Simulation summary

otherwise bare Ge(001)-(2×1), reaction Ga(CH3)2* → GaCH3* + CH3* (decomposition of an adsorbed fragment; the group's CH3 moves to a surface Ge atom that is three or more bonds from its site, and its Ga atom bonds to a surface Ge atom that is bonded to its site) at neighbouring atoms of two dimers in one row (Ge-Ga(CH3)2 and Ge-CH3), 2.56 nm² surface cell; r2SCAN+rVV10 (remark: the surface rearranged as it relaxed); length of the new C-Ge bond in the product: 1.98 Å; length of the new Ga-Ge bond in the product: 2.34 Å
wz-AlN:Sr,Si with 4.17% Sr and 4.17% Si as percentages of all cation sites, cell relaxed to zero stress, single Al₄₄Sr₂Si₂N₄₈ SQS, lowest-energy polarization inversion path found with no imposed uniformity, 48 f.u.; r2SCAN+rVV10 (remark: not checked against measurements); switching barrier: 90.2 meV per formula unit
amorphous multicomponent oxide with In, Ga and Zn cations in a mole ratio of 4:1:1, Zn atom (bonded to 4 O; 3.87 Å from the defect) at an O vacancy holding one H (charge +1; as H on metal; the missing O was bonded to 2 In, 1 Ga and 1 Zn; nearest metals Ga at 1.6 Å, Zn at 2.1 Å, In at 2.4 Å, In at 2.5 Å and Ga at 3.2 Å); r2SCAN (remark: such values missed their lab check; a learned potential made the glass); quadrupole coupling C_Q of ⁶⁷Zn: -20.6 MHz; field-gradient asymmetry η: 0.71
amorphous multicomponent oxide with In, Ga and Zn cations in a mole ratio of 1:3:6, O atom (neighbours Ga at 1.86 Å (which has 4 O), Zn at 2.02 Å (4 O), Zn at 2.03 Å (4 O), Zn at 2.11 Å (4 O)), quenched sample no. 8, free of defects, convolved with a 1 eV broadening function, energies calibrated on the observed peak of ZnO; r2SCAN with a full core hole (remark: not checked against measurements; a learned potential made the glass); peak cross-section of the O K-edge absorption (1st of 4 peaks): 1.47 Mb; peak cross-section of the O K-edge absorption (2nd of 4 peaks): 1.24 Mb; peak cross-section of the O K-edge absorption (3rd of 4 peaks): 0.36 Mb; peak cross-section of the O K-edge absorption (4th of 4 peaks): 0.49 Mb
the aqueous cleavage of the Si-Sb bond of SiH2(OH)-SbH2 (a cluster model of antimony-doped silicon) by F⁻ with NH4⁺, 3 further explicit waters, etchant at 1 mol/L, its parts already together, associative path; r2SCAN-D4/SMD//B3LYP-D4 (remark: this method missed its lab check; the change with temperature is unreliable; the vibrations don't confirm a saddle); log10 of the Eyring rate per bond in s⁻¹ (80 °C, 1 mol/L of preassociated etchant): 5.3
trigonal C1 W2 [P3̄1m, no. 162], diffusion of interstitial palladium; r2SCAN; Bader charge of Pd (in the lowest state): -0.40 e; magnetic moment of Pd (in the lowest state): 0 μB; relaxation volume (in the lowest state): 14.1 Å³; shortest Pd-C distance (in the lowest state): 2.20 Å; shortest Pd-W distance (in the lowest state): 2.52 Å
amorphous multicomponent oxide with In, Ga and Zn cations in a mole ratio of 1:1:4, Zn atom (neighbours O at 1.92, 1.93, 1.97 and 1.99 Å; nearest metal Zn at 2.90 Å; 2.46 Å from the defect) at interstitial H (charge +1; as a hydroxyl; nearest metals Zn at 2.4 Å, Zn at 2.5 Å, Zn at 2.5 Å, Zn at 2.7 Å and In at 3.2 Å); r2SCAN (remark: such values missed their lab check; a learned potential made the glass); quadrupole coupling C_Q of ⁶⁷Zn: 15.0 MHz; field-gradient asymmetry η: 0.81
6-atom nickel nucleus on the clean RuO₂(110) surface, best structure from the search, no reaction with the substrate; PBEsol (remark: the same calculation in r2SCAN+rVV10 missed its lab check; rests on an intact structure that is metastable against reacting with the surface; the slab's magnetism may be an artefact); energy per atom relative to the bulk metal: 1.05 eV; binding energy per atom against free atoms (positive if bound): 4.41 eV; energy to split into adsorbed clusters of 4 and 2 atoms: 0.85 eV; energy to split into adsorbed clusters of 3 and 3 atoms: 1.09 eV
interstitial magnesium impurity in amorphous hydrogenated carbon (a-C:H, 36% H), for q = +1, averaged over cells with only the lowest-energy site of each counted; r2SCAN (remark: the glass is a bond-switching model; charge or spin leaves the guest in some cells); Bader charge of Mg: 1.68 e; net spin moment: 1 μB
orthorhombic Ni2 Si1 [Pnma, no. 62], diffusion of interstitial chlorine, highest saddle point for 1D diffusion parallel to [010], Cl adjacent to 6 Ni and 3 Si, host Si moved off lattice positions; r2SCAN; Bader charge of Cl: -0.93 e; Bader volume of Cl: 13.4 Å³
cubic Al3 As4 In1 [P4̄3m, no. 215], barium at the aluminum position (Ba_Al), ordered phase of the alloy, optimal growth conditions for incorporation, chemical potentials of -2.64 eV (Ba) and -1.1 eV (Al) relative to their elemental references; r2SCAN with HSE06 band edges + a polaron self-interaction correction (remark: not converged with the cell's size; not checked against measurements); formation energy with Fermi level at valence band top (charge 0): 3.10 eV
CHNH* → CH* + NH* on Al/Ru-terminated RuAl(110); RPBE//rev-vdW-DF2 (remark: not checked against measurements); reaction energy (each species adsorbed separately): -0.45 eV
gaseous Si(NMe2)2(NEtMe), name: bis(dimethylamido)(ethylmethylamido)silicon; binary-encounter-Bethe (BEB) theory on Hartree-Fock orbitals with an ωB97M-V threshold (remark: this method missed its lab check); peak total electron-impact ionization cross section: 28.8 Å²
near-interface Ga vacancy in a pseudomorphic Al₀.₂₅Ga₀.₇₅N/GaN(0001) heterostructure, 4.2 Å deep in GaN from interface 2, the N-polar (0001̄) face of GaN in contact with Al₀.₂₅Ga₀.₇₅N, 4-fold N coordinated; HSE06 (remark: one site in one model; this method missed its lab check); isotropic N-14 hyperfine coupling of the atom with the most spin (charge state -2): 38.3 MHz
A-type La₂O₃, strontium at the lanthanum position (Sr_La), μ_tot(q = +1) = 2 μB, μ_tot(q = 0) = 1 μB; HSE06 (remark: the same atoms are lower as another defect; the host itself traps this carrier about as well); transition level above valence band (+1/0): 0.39 eV; transition level below conduction band (+1/0): 4.84 eV
monoclinic ZrO2 [P21/c], Sr on Zr's site next to a vacancy of O, in its lowest form at each charge; r2SCAN (remark: not checked against measurements); lowest principal value of the elastic dipole (positive if it expands the crystal) (charge -2, Fermi level at the valence band top): 5.4 eV; middle principal value of the elastic dipole (positive if it expands the crystal) (charge -2, Fermi level at the valence band top): 12.9 eV; highest principal value of the elastic dipole (positive if it expands the crystal) (charge -2, Fermi level at the valence band top): 20.9 eV
decomposition of surface-bound COH to surface-bound CO and hydrogen adatom on Rh(100); r2SCAN+rVV10//rev-vdW-DF2 (remark: not checked against measurements); reaction energy (each species adsorbed separately): -0.69 eV
transition state of the gas-phase protolysis WH2Cp2 + (CH3)2NNH2 → WH(CH3N(CH3)NH)Cp2 + H2, on the singlet surface; ωB97X-D3(BJ); magnitude of the imaginary frequency: 471 cm-1; W-H distance (additional bond between the two reactants): 2.43 Å; W-H Mayer bond order (additional bond between the two reactants): 0.14; total Hirshfeld charge on the first reactant's atoms: -0.14 e
HfO₂ (polar orthorhombic Pca2₁) doped with Ca on 6.25% of the cation sublattice and charge-balanced by vacancies on 3.12% of O sites, (111) film with ε_xx = ε_yy = +2% in the film plane, one Hf₃₀Ca₂O₆₂ SQS supercell, homogeneous reversal via space group Pbcm, O atoms traversing the cation planes; r2SCAN+rVV10 (remark: not checked against measurements); switching barrier: 160.4 meV per formula unit; energy of the reversed state relative to the start, with the dopants left in place: -1.1 meV per formula unit; spontaneous polarization (half the charge switched along c): 67.9 μC/cm²; spontaneous polarization (normal to the film): 38.5 μC/cm²
H-terminated Si(100)-(2×1) (one H per dimer atom), band of the Si-H stretch of SiH bonded to three Si (the higher in wavenumber of 2 such; 2 modes per cell) at the reacting site after the step Si-H* + Mo(NtBu)2(NMe2)2 → Si-Mo(NtBu)2(NMe2)* + HNMe2, cell area 1.2 nm²; r2SCAN+rVV10 (remark: the product may have lower forms); harmonic wavenumber (intensity-weighted mean): 2187 cm-1; anharmonic wavenumber (Morse estimate): 2111 cm-1; harmonic wavenumber with D in place of H: 1573 cm-1
C-type Y₂O₃, copper at the yttrium position (Cu_Y), charge +2, spin 1, on the Y site with 6 O at a mean 2.28 Å, about C1 symmetry, nucleus: O with 1 Cu at 1.89 Å and 3 Y at 2.35 to 2.77 Å, 3.0 Å from the atom with the most spin; HSE06 (remark: a lower, rearranged state exists); isotropic ¹⁷O hyperfine coupling a: -2.50 MHz; axial ¹⁷O hyperfine coupling b (A∥ = a + 2b): -3.27 MHz; quadrupole coupling eQVzz/h of ¹⁷O: -8.02 MHz; field-gradient asymmetry η: 0.18; net spin on the atom (in its Voronoi cell): 0.036 electrons; net s spin on the atom (in its PAW sphere): 0.001 electrons
the reaction CHCC* → CCC* + H* on Si-terminated Mo5Si3(110); rev-vdW-DF2 (remark: not checked against measurements); reaction energy (each species adsorbed separately): -0.10 eV
amorphous indium-gallium oxide (3:1 In:Ga), In atom (bonded to 5 O; to 6 O without the defect; 3.61 Å from the defect) at an O vacancy (charge +2; the missing O was bonded to 2 In and 2 Ga; nearest metals Ga at 2.2 Å, Ga at 2.3 Å, In at 2.3 Å, In at 2.4 Å and Ga at 3.6 Å); r2SCAN (remark: not checked against measurements; a learned potential made the glass; without the cell's charged background, about 0.2 eV higher per unit of positive charge; with the core hole its sign may differ); initial-state In 1s binding-energy shift (relative to its element's mean in the defect-free film): 0.12 eV; initial-state In 1s binding-energy shift (relative to the same atom without the defect): 0.09 eV
the reaction HCHO* → CH2* + O* on Ru(0001) precovered with 1.3 dmbd per nm², 1.59 nm² cell, dmbd: 2,3-dimethylbutadiene; optB88-vdW//rev-vdW-DF2 (remark: the same calculation in rev-vdW-DF2 missed its lab check on clean surfaces' barriers; any barrier to entering the layer is left out); energy of the transition state relative to the gas-phase reactant: -0.59 eV